r2SCAN run on Cd2LaSbO6 (#148) finished: volumetric mass density = 6.52 g cm⁻³, ΔE vs. competing phases = 55 meV per atom, cohesive energy per atom = 4.60 eV/atom
r2SCAN+rVV10 run on ordered K0.5Na0.5Bi (#123) finished: volumetric mass density = 6.58 g cm⁻³, ΔE vs. competing phases = 27 meV per atom, cohesive energy per atom = 2.19 eV/atom, N(EF) = 0.34 per eV per atom
PBEsol run on Cd4MgCa (#216) finished: volumetric mass density = 6.20 g cm⁻³, N(EF) = 0.37 per eV per atom
r2SCAN+rVV10 run on Ca5Tl4Cs6Cl20 (#44) finished: volumetric mass density = 3.70 g cm⁻³, ΔE vs. competing phases = 40 meV per atom, cohesive energy per atom = 3.76 eV/atom
r2SCAN run on Rh2Mg4Sr3Na (#6) finished: volumetric mass density = 3.31 g cm⁻³, ΔE vs. competing phases = 28 meV per atom, cohesive energy per atom = 2.65 eV/atom, N(EF) = 0.57 per eV per atom
r2SCAN run on GaTl2NaF6 (#166) finished: volumetric mass density = 6.61 g cm⁻³, ΔE vs. competing phases = 26 meV per atom, cohesive energy per atom = 3.93 eV/atom
r2SCAN+U run on NiF4 (I41md) finished: volumetric mass density = 4.18 g cm⁻³, ΔE vs. competing phases = 66 meV per atom
r2SCAN run on trirutile-type MoNbLiO6 finished: volumetric mass density = 4.80 g cm⁻³, ΔE vs. competing phases = 7 meV per atom, cohesive energy per atom = 5.89 eV/atom